First-principles data

compound	symmetry	theory	result
LuNbO4	#13	an optimally tuned hybrid (PBE-based, with a spin-orbit correction)	calculated excess of the least direct gap over the band gap, by the optimally tuned hybrid 0.25 eV
GdCrS3	#63	PBE	net moment 0.8 μB/atom